Simulation summary

Within r2SCAN, In substituting for Sn in CdSnPSb (space group I212121) (1 in 8) is found to have a computed energy gap between occupied and unoccupied states of 0.000 eV.
Br2 Cl3 Cs2 F1 (space group No. 156) was studied in PBEsol, where its volume per atom equals 44 Å^3/atom.
Within r2SCAN, a Sb dopant on a Pt site (Sb_Pt) in O6 Pt1 Sr3 Zn1 (space group No. 167) (sublattice concentration 1/4) (remark: doubtful) is found to have a substitutional energy of -0.6 eV.
A P dopant on an O site (P_O) (site 1 of 3) in Al1 O4 W1 (space group No. 12) (x_P = 6.25%) was studied in r2SCAN (remark: doubtful), where its total spin magnetic moment of the cell equals 0.500 Bohr magnetons and its largest single-site spin moment (m_max) equals 0.100 Bohr magnetons.
Within r2SCAN+rVV10, a neutral Ba monovacancy (V_Ba) (next to 5 F and 4 O) in Ba2 Cr1 F1 O3 (space group No. 129) (28 atoms per supercell) is found to have a total spin magnetic moment of the cell of 10 Bohr magnetons and a largest single-site spin moment (m_max) of 2.334 Bohr magnetons.
Within PBEsol, CoIn6Bi2 (space group P-62m) is found to have a density of states N(E) averaged over approximately E_F ± 0.2 eV of 0.580 states/eV per atom, a stiffness matrix element C11 of 54.24 GPa, a stiffness matrix element C12 of 67.34 GPa, a stiffness matrix element C13 of 47.86 GPa, a stiffness matrix element C33 of 67.47 GPa and a stiffness matrix element C44 of 19.02 GPa.
C substituting for N (next to 1 Hf and 5 Zr) in Hf2Zr3NbN6 (space group P4mm) (16.7% C) was studied in TPSS, where its density of states N(E) averaged over approximately E_F ± 0.4 eV equals 0.288 states/eV per atom.
Within PBEsol, an Al3 Co2 Pt1(110) slab (space group No. 123) (7.9 Å slab) is found to have a density of states N(E) averaged over approximately E_F ± 0.2 eV of 0.656 states/eV per atom, a spin polarisation near the Fermi level of -20.10 % and a largest single-site spin moment (m_max) of 0.783 Bohr magnetons.